Computed values

When a vacancy of Zn next to interstitial H in InGaZnO4 (space group P2/m) (with its cations ordered, net spin 1 μB at charge 0 and 0 μB at charge -1) is calculated with DD-r²SCAN (remark: one charge is never the lowest (negative U); from an extrapolated curve; such barriers missed their lab check, and real ones can be far lower), the Marcus capture barrier (electron capture at charge 0) is 0.23 eV, the classical capture barrier from the configuration-coordinate curves (hole capture at charge -1) is 0.00 eV and the Marcus capture barrier (hole capture at charge -1) is 0.00 eV.
When Nb/N co-substituted polar orthorhombic HfO2, Nb at 6.25% of the cation sublattice and N at 3.12% of the anion sublattice (stress-free, one SQS (Hf30Nb2O62N2), homogeneous switching, polar layers become spacers and spacers become polar) is calculated with DFT (PBEsol) (remark: not checked against measurements), the switching barrier is 81.6 meV per formula unit, the energy of the reversed state relative to the start, with the dopants left in place is 2.9 meV per formula unit and the spontaneous polarization (half the charge switched along c) is 55.4 μC/cm².
When O2 on hydroxylated β-Ga2O3(010) carrying 5.8 on-top and 5.8 bridging OH groups per square nanometre (coverage 0.73 × 10¹⁴ cm⁻², molecular state) is calculated with r²SCAN+rVV10, the deformation energy of the surface is 0.00 eV, the deformation energy of the adsorbate is 0.00 eV, the interaction energy of the deformed adsorbate and surface is -0.22 eV, the nonlocal dispersion term of the adsorption energy is -0.13 eV, the zero-point energy change on adsorption is 0.02 eV and the highest harmonic wavenumber of the adsorbate is 1611 cm-1.
We ran CCSD(T)//ωB97X-D3(BJ) on the unimolecular decomposition of SiF(NCO)(g) to Si(NCO)(g) and F(g) (remark: not checked against measurements) and found that its bond dissociation energy at 0 K is 6.35 eV.
We ran B2GP-PLYP-D3(BJ)//ωB97X-D3(BJ) on the gas-phase dissociation GeH3(NEt2) → GeH2(NEt2) + H (remark: not checked against measurements) and found that its bond dissociation energy at 0 K is 3.27 eV.
We ran r²SCAN+rVV10 on a full inhibitor layer of aniline (bound by aniline → aniline*) on amorphous HfO2 with 6.7 F per nm² (1.19 nm² cell, 3.3 molecules per nm²) (remark: this method missed its lab check on layers' densities and losses; one patch of a glass that a learned potential made; the slab has a lower form) and found that its mean reaction energy per molecule is -1.43 eV and its reaction energy of putting back the most weakly held molecule is -1.05 eV.
When Sn_Si-N_Si in Si (charge 0, C3v symmetry, local vibrational mode: the only one, 2-fold degenerate) is calculated with DFT (r2SCAN), the isotope shift of the harmonic wavenumber (¹⁵N in place of ¹⁴N at the defect's N) is -15.7 cm-1.
We ran CCSD(T)//ωB97X-D3(BJ) on the gas-phase dissociative ionization e⁻ + GeH2(SMe2) → GeH(SMe2)⁺ + H + 2 e⁻ (remark: not checked against measurements) and found that its thermochemical threshold energy at 0 K is 9.25 eV.
We ran optB88-vdW//r²SCAN+rVV10 on the reaction C3H8ClSi* + H2 → SiMe3Cl + H* at a full inhibitor layer of chlorotrimethylsilane (bound by SiMe3Cl → SiC3H8Cl* + ½ H2; 1.9 per nm²) on clean Ru(0001) surface (1.57 nm² supercell) (remark: r2SCAN+rVV10 missed its lab check on layers' densities and losses; a barrierless path may exist; a higher saddle may lie on the way; some of the layer's molecules broke further as it was packed; the reference surface relaxed to a lower form; the surface rearranged as it relaxed) and found that its transition-state energy (relative to the separated reactants) is 0.36 eV.
We ran LC-ωPBE-D3(BJ)/SMD//B3LYP-D4 on HF-mediated Si–N bond scission in the SiCN model cluster Si(CH3)(NH2)2-NHSiH3 in water (3 added explicit waters, c(etchant) = 1 mol/L, along the associative path) (remark: this method missed its lab check; probably overstates the barrier, as another protonated group would leave first; ωB97M-V's Si-N barriers are far below those from measured etch rates) and found that its Gibbs energy barrier at 25 °C (largest rise from the reactants or any minimum reached first, even off the path) is 61.6 kJ/mol and its log10 of the Eyring rate per bond in s⁻¹ (25 °C, 1 mol/L of etchant) is 2.0.
When a stack of MoSe2, MoSe2 and WSe2 (bottom to top) in AbA CaC BcB stacking (stacking sequence read from the bottom up, capital letters denote anions, lattice-matched by strain) is calculated with rev-vdW-DF2 with spin-orbit coupling (remark: not checked against measurements), the valence band maximum relative to the vacuum above (at K) is -5.090 eV, the share of the valence band maximum on layer 1 from the bottom is 0.00 %, the share of the valence band maximum on layer 2 from the bottom is 0.00 %, the share of the valence band maximum on layer 3 from the bottom is 100 %, the conduction band minimum relative to the vacuum above (at 0.56 of the way from Γ to K) is -4.121 eV and the share of the conduction band minimum on layer 1 from the bottom is 25 %.
When the (321) twin in C11b-type MoSi2 is calculated with PBEsol + Landauer transport (remark: the same calculation in r2SCAN missed its lab check on pure metals' clean boundaries; sensitive to the cell, as the crystal has few channels), the specific resistance is 29.8 fΩ m², the mean electron reflection probability is 78.8 % and the Landauer conductance per area is 0.02644 ×10¹⁵ S/m².
When CH2CHC* decomposition to CH2* + CHC* on an Si-terminated PtSi(011) slab with axes labelled so that b < a < c is calculated with RPBE//rev-vdW-DF2, the activation barrier from the adsorbed reactant is 1.44 eV.
When CO2 on O-precovered Rh(211) (15.0 O/nm²) (surface cell area 1.07 nm²) is calculated with RPBE//rev-vdW-DF2 (remark: the same calculation in rev-vdW-DF2 missed its lab check on clean surfaces; the surface itself rearranges; the search may have missed a lower arrangement of the layer; it binds differently on the clean surface), the change in adsorption energy from the clean surface (positive if weaker) is -0.28 eV.
When the reaction La-O + NH3 → La-NH2 + H-O of one molecule with one La-O bond in non-crystalline LaAlO3 (at a representative 2.59 Å La–O bond, with the attacked La coordinated by 7 O, and the leaving O by 1 Al and 3 La at 92°, 99° and 102° to that bond) is calculated with rev-vdW-DF2 on r²SCAN+rVV10 geometries (remark: the same calculation in r2SCAN+rVV10 missed its lab check on reaction energies; a learned potential made the glass; other bonds change too; the search is unsure in glasses with a metal), the reaction energy (from the free gas and the empty glass, negative if favourable) is 1.47 eV.
We ran r²SCAN + Boltzmann transport with a constant relaxation time on Ti3Rh2In3 (space group P-62m) (r2SCAN structure) (remark: this method missed its lab check on Hall coefficients for a constant mean free path; a component's sign depends on the scattering that is assumed; so anisotropic that a polycrystal's value can lie far from the mean) and found that its ordinary weak-field Hall coefficient at 295 K (negative if electron-like) (field along a) is 1.14 ×10⁻¹⁰ m³/C, its ordinary weak-field Hall coefficient at 295 K (negative if electron-like) (field along c) is -10.0 ×10⁻¹⁰ m³/C and its ordinary weak-field Hall coefficient at 295 K (negative if electron-like) (averaged over directions) is -2.57 ×10⁻¹⁰ m³/C.
When a Zn atom (bonded to 5 O at 1.95 to 2.44 Å) in a-InGaZnO (In:Ga:Zn = 2:1:1) (pristine structure from quench run 6) is calculated with r²SCAN with semicore states (remark: such values missed their lab check; a learned potential made the glass), the quadrupole coupling C_Q of ⁶⁷Zn is -18.0 MHz.
When the reaction Ti(N(CH3)2)2Cl* → Ti(N(CH3)2)2* + Cl* on N/Ti-terminated TiN(100) is calculated with harmonic transition-state theory on RPBE//rev-vdW-DF2, the log10 of the forward rate constant in s⁻¹ (200 °C) is 3.5, the log10 of the forward rate constant in s⁻¹ (300 °C) is 5.2, the log10 of the forward rate constant in s⁻¹ (400 °C) is 6.4 and the log10 of the backward rate constant in s⁻¹ (300 °C, per site at unit coverages) is 8.4.
When gaseous ScO(OH) (name: hydroxooxoscandium) is calculated with ωB97M-V//ωB97X-D3(BJ), the O 2p share of the orbital emptied by vertical ionization is 84 %, the Sc 3d share of the orbital emptied by vertical ionization is 6 %, the share of the orbital emptied by vertical ionization that lies outside the free atoms' occupied shells is 6 % and the root-mean-square radius of the orbital emptied by vertical ionization is 1.2 Å.
We ran DFT (r2SCAN) on a Co_i center in AlNTi2 (space group #194) (remark: not checked against measurements) and found that its solution energy (against bulk Co) is 1.46 eV.
We ran rev-vdW-DF2 on scission of surface-bound CHCH(C)O into surface-bound CHCHO and a carbon adatom on Ir(211) and found that its C-C distance in the transition state (breaking bond) is 2.13 Å, its magnitude of the transition state's imaginary frequency (rigid slab) is 333 cm-1, its net Bader charge on the adsorbate in the transition state is -0.85 e and its zero-point correction to the forward barrier is -0.06 eV.
We ran r²SCAN+rVV10 on the reaction Al(CH3)3(g) + NH2* → NH(Al(CH3)2)* + CH4(g) (exchange with a surface group; the two bonds swap partners) at a surface Ga atom on otherwise clean GaN(10-10) (a neighbouring N bears H, 1.32 nm² cell) (remark: not checked against measurements) and found that its activation barrier (from the adsorbed state) is 1.75 eV, its transition-state energy (relative to the separated reactants) is -0.59 eV and its reverse barrier (from the adsorbed products) is 1.41 eV.
We ran PBE0-D3(BJ)//ωB97X-D3(BJ) on the gas-phase dissociative electron attachment e⁻ + Fe(CO)2(NO)2 → Fe(CO)2(NO) + NO⁻ (remark: not checked against measurements) and found that its thermochemical threshold energy at 0 K is 1.65 eV.
We ran rev-vdW-DF2 on B in place of one Si atom in the top plane of the Ru/Si-terminated CsCl-type RuSi(110) surface and found that its height of B above the clean surface's top atoms is -0.46 Å, its displacement of B from the lattice site is 0.48 Å, its distance from B to the nearest Ru is 2.27 Å, its distance from B to the nearest Si is 2.63 Å, its Bader charge of B is -0.06 e and its largest displacement of a host atom is 0.20 Å.